orthorhombic In4GaAsSb4 [Imm2, no. 44], pressure: 3 GPa by PET-OMat-S (machine-learned potential) → lowest zone-centre optic mode frequency (negative when imaginary) 24.05 1/cm
Y4In3GaSe2 [Pm], +0.8% uniaxial strain along [010] by r²SCAN → distance from In to its farthest first-shell neighbor 2.729 angstrom, average transverse strain -0.268 %
orthorhombic Mo4Ir3Pt [Fmm2, no. 42] by HSE → density of states N(E) averaged over approximately EF ± 0.2 eV 0.474 states/eV per atom
trigonal BaPbWO6 [P312, no. 149] by GGA-PBEsol → elastic stiffness c33 74.71 GPa, elastic stiffness c44 26.27 GPa, Poisson's ratio (Hill) 0.344, longitudinal sound speed in the polycrystalline material 4.002 km/s, polycrystalline transverse sound velocity 1.953 km/s, Debye temperature derived from elastic moduli 257.6 K